When an O atom (bonded to 2 Ga and 1 Zn; 3.81 Å from the defect) at interstitial H (charge -1; as a hydroxyl; nearest metals Ga at 2.4 Å, Ga at 2.6 Å, Zn at 2.9 Å, In at 2.9 Å and Zn at 3.0 Å) in glassy InGaZnO4 is calculated with HSE06 on r²SCAN geometries (remark: such values missed their lab check; a learned potential made the glass; it may ionize in a larger cell; metals trap two of the electrons, and in HSE06 such forms are almost never as stable as charge +1; includes a lasting rearrangement of the glass), the C_Q (e²qQ/h) of ¹⁷O is 4.00 MHz.
When an O atom (bonded to 2 In and 1 Ga; 3.97 Å from the defect) at interstitial H (charge -1; as a hydroxyl; nearest metals In at 2.7 Å, In at 2.7 Å, In at 2.7 Å, In at 2.8 Å and In at 2.9 Å) in amorphous oxide of In and Ga in the atomic ratio 3:1 is calculated with LAK on r²SCAN geometries (remark: such values missed their lab check; a learned potential made the glass; it may ionize in a larger cell; metals trap two of the electrons, and in HSE06 such forms are almost never as stable as charge +1), the C_Q (e²qQ/h) of ¹⁷O is 5.45 MHz.
When an O atom (bonded to 1 In, 1 Ga and 2 Zn; 3.20 Å from the defect) at an O vacancy holding one H (charge +1; as H on metal; the missing O was bonded to 3 In and 1 Zn; nearest metals In at 2.0 Å, In at 2.2 Å, Zn at 2.3 Å, In at 2.4 Å and Zn at 3.2 Å) in amorphous InGaZnO_x (In/Ga/Zn molar ratio 4/1/1) is calculated with HSE06 on r²SCAN geometries (remark: such values missed their lab check; a learned potential made the glass), the C_Q (e²qQ/h) of ¹⁷O is 2.23 MHz.
We ran LAK on r²SCAN geometries on an O atom (bonded to 1 In, 1 Ga and 1 Zn at 1.88 to 2.09 Å) in amorphous InGaZnO_x (In/Ga/Zn molar ratio 2/1/1) (pristine, quenched model 5) (remark: such values missed their lab check; a learned potential made the glass) and found that its C_Q (e²qQ/h) of ¹⁷O is 5.02 MHz.
We ran r²SCAN on an O atom (bonded to 1 Ga and 2 Zn; 3.23 Å from the defect) at an O vacancy holding one H (charge +1; as H on metal; the missing O was bonded to 2 Ga and 2 Zn; nearest metals Ga at 1.9 Å, Zn at 2.1 Å, Zn at 2.5 Å, Ga at 3.0 Å and Zn at 3.1 Å) in amorphous InGaZnO_x (In/Ga/Zn molar ratio 1/3/6) (remark: such values missed their lab check; a learned potential made the glass) and found that its C_Q (e²qQ/h) of ¹⁷O is 4.95 MHz and its EFG asymmetry parameter η is 0.59.
When an O atom (bonded to 3 In and 1 Zn at 1.95 to 2.23 Å) (the higher in coupling of 2 such) in amorphous InGaZnO_x (In/Ga/Zn molar ratio 10/1/1) (pristine, quenched model 2) is calculated with r²SCAN (remark: such values missed their lab check; a learned potential made the glass), the C_Q (e²qQ/h) of ¹⁷O is -0.54 MHz and the EFG asymmetry parameter η is 0.81.
When an O atom (bonded to 1 Ga and 2 Zn; 2.63 Å from the defect) at an O vacancy holding one H (charge -1; as H on metal; the missing O was bonded to 1 In and 2 Ga; nearest metals Ga at 1.5 Å, In at 1.6 Å, Ga at 2.3 Å, Ga at 3.3 Å and Zn at 3.6 Å) in amorphous InGaZnO_x (In/Ga/Zn molar ratio 1/4/1) is calculated with LAK on r²SCAN geometries (remark: such values missed their lab check; a learned potential made the glass; metals trap two of the electrons, and in HSE06 such forms are almost never as stable as charge +1), the C_Q (e²qQ/h) of ¹⁷O is 5.47 MHz.
When an O atom (bonded to 3 In; 3.08 Å from the defect) at an O vacancy holding one H (charge +1; as H on metal; the missing O was bonded to 3 In and 1 Zn; nearest metals In at 2.0 Å, In at 2.2 Å, Zn at 2.2 Å, In at 2.7 Å and In at 3.5 Å) in amorphous InGaZnO_x (In/Ga/Zn molar ratio 5/1/3) is calculated with HSE06 on r²SCAN geometries (remark: such values missed their lab check; a learned potential made the glass; the sign means little, as η is near 1), the C_Q (e²qQ/h) of ¹⁷O is -2.98 MHz.